vdW-DF2 run on GeC₂As₄ [Pn3̄m, no. 224] finished: computed E_gap = 0.00 eV
DFT-r2SCAN run on Zr₂MnIr₂CuAl₂ [P4̄m2, no. 115], P4̄m2-type order, 67% pairs of dissimilar atoms finished: near-Fermi-level density of states (DOS, window half-width ≈ 0.4 eV) = 0.329 states/eV per atom, energy relative to the P4̄m2 ordering with 100% unlike pairs = 59.03 meV per atom
PET-MAD-S 1.6 (machine-learned potential) run on SnC₉Si₂ [P4̄m2, no. 115], [110] axis strained uniaxially by +3.6% finished: volume = 8.7 A^3/atom
DFT-HSE06 run on YScAu₂Pb₂ [P3m1, no. 156] finished: computed E_gap = 0.00 eV
GLLB-SC run on Mg₂Cd₅STe₆ [Cm, no. 8] finished: reciprocal of the direction-averaged inverse hole effective mass = 0.479 m_0
DFT (LDA) run on SrHfSn₂O₆ [F4̄3m, no. 216] finished: volume = 13.2 A^3/atom
DFT (LDA) run on Fe₂Ni₉As [P4/mmm, no. 123], 7.5 GPa finished: net magnetic moment μ = 0.80 μ_B/atom
RPA@r2SCAN run on MoAg [R3̄m, no. 166] finished: E − E(Pmma) = -3.22 meV per atom
PET-OMat-S (machine-learned potential) run on PdNi₂Cd [P4/mmm, no. 123] finished: elastic stiffness coefficient c44 = 75.75 GPa, Poisson's ratio (Voigt–Reuss–Hill average) = 0.352, polycrystalline longitudinal elastic wave velocity vl = 4.544 km s⁻¹, shear sound speed (polycrystalline) = 2.173 km s⁻¹, Debye temperature (elastic) = 300.9 K
PET-OMAD-S (machine-learned potential) run on V₇Cu [Im3̄m, no. 229] finished: lowest zone-center optical phonon frequency (negative if imaginary) = 114.6 cm-1
MEAM (force field) run on Fe₂Mn [C2/m, no. 12], [010] axis strained uniaxially by +3% finished: energy difference ΔE with respect to the unstrained lattice = 2.431 meV per atom, uniaxial tensile stress (negative in compression) = 2.258 GPa
DFT-r2SCAN run on Y2Ni4In3 [P-3m1], on the lattice of Y2Pd4In3 finished: near-Fermi-level density of states (DOS, window half-width ≈ 0.2 eV) = 0.674 states/eV per atom
PET-OMat-S (machine-learned potential) run on WRuNiSi₃ [R3m, no. 160] finished: elastic stiffness coefficient c44 = 65.91 GPa, Poisson's ratio (Voigt–Reuss–Hill average) = 0.384, polycrystalline longitudinal elastic wave velocity vl = 5.307 km s⁻¹, shear sound speed (polycrystalline) = 2.301 km s⁻¹, Debye temperature (elastic) = 314.6 K
DFT-HSE06 run on YScAl₂N₄ [I4̄m2, no. 119] finished: energy at which optical absorption first reaches 10 per micrometre = 3.760 eV, optical reflectance for 589 nm light = 19.67 %, RI at 589 nm = 2.594, optical constant k at λ = 589 nm = 0.001, RI at 193 nm = 2.616, optical constant k at λ = 193 nm = 1.049
DFT-PBEsol run on PbSiTeO₆ [P6̄c2, no. 188] finished: volume = 13.1 A^3/atom
DFT (LDA) run on Hf2TaS5Te [P3m1] finished: near-Fermi-level density of states (DOS, window half-width ≈ 0.2 eV) = 0.367 states/eV per atom
WC run on ZrNbO₄ [R3̄m, no. 166], under uniaxial strain of +2% in the [0001] direction, other dimensions fixed finished: near-Fermi-level density of states (DOS, window half-width ≈ 0.2 eV) = 1.063 states/eV per atom
MS0 run on HfFe2In [P4/mmm] finished: near-Fermi-level density of states (DOS, window half-width ≈ 0.2 eV) = 0.528 states/eV per atom, average Fermi velocity = 4.352 10⁵ m/s, spin polarization near the Fermi level = -1.06 %, largest local spin magnetic moment μ_spin = 2.189 μ_B
DFT-r2SCAN run on KLaAs [Imm2, no. 44] finished: near-Fermi-level density of states (DOS, window half-width ≈ 0.2 eV) = 0.493 states/eV per atom
rVV10 run on Sn₃CuO₄ [Amm2, no. 38] finished: near-Fermi-level density of states (DOS, window half-width ≈ 0.2 eV) = 0.195 states/eV per atom
DFT-PBEsol run on AlSr₂NbO₆ [P4/mmm, no. 123], P4/mmm-type order, 67% pairs of dissimilar atoms finished: volume = 11.8 A^3/atom
PET-MAD-S 1.6+D3(BJ) (machine-learned potential) run on FrRbNaSb [P-3m1] finished: lowest zone-center optical phonon frequency (negative if imaginary) = 32.35 cm-1
DFT-r2SCAN run on SrPbSnO4 [Cmcm], on the lattice of SrCaSnO4 finished: computed E_gap = 3.37 eV
PET-OMAD-S (machine-learned potential) run on CuBS₂ [I4̄2d, no. 122], (100) in-plane biaxial strain of +0.8% finished: energy difference ΔE with respect to the unstrained lattice = 0.949 meV per atom, mean in-plane stress σ∥ (positive = tensile) = 1.374 GPa